optB86b-vdW gives a F atom occupying an O lattice site (5-fold site) in güggenite (MgCu2O3) (16.7% F-doped) a density of states within about 0.4 eV of the Fermi energy of 0.461 states/eV per atom. DFT-PBEsol predicts that FeCo2NiPd in P-1, No. 2 has a net magnetic moment μ of 1.38 Bohr magnetons per atom. DFT-HSE06 gives InAuAs2 in C2/m (remark: doubtful: it includes the strain energy of another functional's geometry) a formation enthalpy of -0.14 eV atom⁻¹. DFT-r2SCAN gives a thin film exposing the (100) face of HfPt2Cu (~8 Å thick ({110} of the parent tetragonal lattice), outermost Cu replaced by Li) an electron work function of 4.26 eV. DFT-r2SCAN predicts that alpha-PbO2-type MnF2 has a highest spin magnetic moment among all atomic sites of 4.390 Bohr magnetons. Experimentally, MnF2 (rutile, P42/mnm) has an ordered moment of 5 μB (for Mn). DFT-r2SCAN predicts that Fe6Ga4Si3Ge5 in Amm2 has a theoretical density of 7.500 g cm⁻³, a mean nearest-neighbor separation of 2.396 angstrom, a cell parameter a of 10.28 angstrom, a b lattice parameter of 3.658 angstrom, a length of lattice vector c of 12.50 angstrom and an average distance from Si to its 7 nearest neighbors of 2.438 angstrom. optB88-vdW gives a (11-20)-oriented ScHfN surface in P3m1, No. 156 (t_film = 8.0 Å) a density of states within about 0.2 eV of the Fermi energy of 0.867 states/eV per atom. sX-LDA predicts that a (001)-oriented KICl2 surface in C2/c, No. 15 (t_film = 4.3 Å) has a computed electronic band gap of 3.42 eV. DFT-r2SCAN predicts that the (110) surface of Co3CuAl4 in P4/mmm (4.0 Å film) has a mean nearest-neighbor separation of 2.441 angstrom, an extent of the slab's atomic coordinates along the surface normal of 2.094 angstrom and a minimum interatomic distance of 2.420 angstrom. DFT-HSE06 gives a (111)-oriented CuSn2 surface in Fm-3m, No. 225 (t_film = 7.4 Å) (remark: doubtful) a density of states within about 0.2 eV of the Fermi energy of 0.282 states/eV per atom. DFT-HSE06 predicts that a W atom occupying a Nb lattice site (next to 4 C and 2 N) in Ti3NbC2N2 in Pm, No. 6 (1 in every 4 substituted) has a density of states within about 0.4 eV of the Fermi energy of 0.276 states/eV per atom. PBEsol+D3(BJ) gives a neutral Br-on-Cl antisite defect in InClBr2 in C2, No. 5 (32-site supercell) a computed largest energy gap near the Fermi level of 2.598 eV and a computed occupied-unoccupied gap of 2.598 eV. DFT-PBEsol predicts that a neutral Ga-on-Se antisite defect (site 1 of 2) in Y6GaAs2Se3 in C2/m, No. 12 (36-site supercell) (remark: doubtful: it relaxed to a cell whose proportions differ from the given one's by over 8%) has a density of states within about 0.4 eV of the Fermi energy of 0.328 states/eV per atom. MACE-MPA-0 (machine-learned potential) predicts that NbAuAl in P6_3/mmc, No. 194 has an elastic constant C44 of 64.07 GPa, a Poisson's ratio (Hill) of 0.339, a polycrystalline P-wave velocity of 4.592 km/s, a v_t (polycrystal) of 2.265 km/s and a Θ_D (elastic) of 295.6 K. DFT (LDA) gives a (010)-oriented SrSbS2I surface in P2_1/m, No. 11 (t_film = 15.7 Å) (remark: doubtful: it includes the strain energy of another functional's geometry) a surface energy per unit area of 0.28 J/m^2. DFT-PBEsol gives the (100) surface of Mn3Ni in I4/mmm (3.5 Å film) a mean nearest-neighbor separation of 2.369 angstrom, an extent of the slab's atomic coordinates along the surface normal of 2.825 angstrom and a minimum interatomic distance of 2.359 angstrom. DFT-PBEsol gives a neutral P-on-As antisite defect (site 2 of 3) in Ga8P3As5 in P2, No. 3 (32-site supercell) a computed largest energy gap near the Fermi level of 0.940 eV and a computed occupied-unoccupied gap of 0.940 eV. DFT-HSE06 gives Ca2Pt4NiGe3 in P-4m2 a density of states within about 0.4 eV of the Fermi energy of 0.445 states/eV per atom. DFT-r2SCAN predicts that a (001)-oriented UMoC2 surface in Pnma, No. 62 (t_film = 11.0 Å) has a computed electronic band gap of 0.00 eV. DFT-HSE06 gives the (100) surface of MgGaAs in C2 (7.4 Å film) an E_vac − E_CBM of 4.11 eV. DFT (LDA) gives a Li atom occupying a Zn lattice site (site 3 of 5) in CdZn5Se3Te3 in Cm, No. 8 (1 in every 15 substituted) (remark: doubtful: it includes the strain energy of another functional's geometry) a substitution energy E_sub of -0.53 eV. DFT-PBEsol predicts that a (100) film of BaInP (about 8 Å thick (on the ordered crystal's own axes)) has an electron work function of 3.33 eV. DFT-HSE06 gives a neutral Pt vacancy in ZrPtSe2Te2 in P-3m1 (24-atom cell) a density of states within about 0.4 eV of the Fermi energy of 0.234 states/eV per atom. DFT-r2SCAN gives a Fe atom occupying a Cu lattice site in Ru3CuAl6 in C2, No. 5 (1 in every 4 substituted) a density of states within about 0.4 eV of the Fermi energy of 0.313 states/eV per atom. optB88-vdW predicts that a (110)-oriented TaCu2Al surface in P4/mmm, No. 123 (t_film = 4.0 Å) (remark: doubtful: it includes the strain energy of another functional's geometry) has a surface energy per unit area of 1.88 J/m^2. DFT-r2SCAN predicts that a (001)-oriented NbMn4P2 surface in P4_2/mnm, No. 136 (t_film = 9.0 Å) has a density of states within about 0.4 eV of the Fermi energy of 0.987 states/eV per atom. DFT-HSE06 predicts that a (10-10)-oriented La2Cu3Si surface in P6_3/mmc, No. 194 (t_film = 14.3 Å) has an electron work function of 2.58 eV. PET-OMat-S (machine-learned potential) predicts that Zr5Fe4Co in P4/mmm has an average volume per atom of 16.0 A^3/atom. DFT-PBEsol predicts that a (110)-oriented Cr2Mn3Al surface in P4/mmm, No. 123 (t_film = 5.9 Å) (remark: doubtful) has a surface energy per unit area of 3.00 J/m^2. MS-B86bl predicts that TaPd9Sb2 in P4/mmm has a density of states within about 0.4 eV of the Fermi energy of 0.517 states/eV per atom. PBEsol+D3 predicts that CsRb2Ag3Sb2 in R-3m, No. 166 has an electron effective mass m* of 0.25 m_0. DFT-PBEsol gives Co substituting for Bi in MgBi2O6 in P42/mnm (1 in 8) a total spin magnetic moment of the cell of 2.074 Bohr magnetons and a highest spin magnetic moment among all atomic sites of 1.072 Bohr magnetons.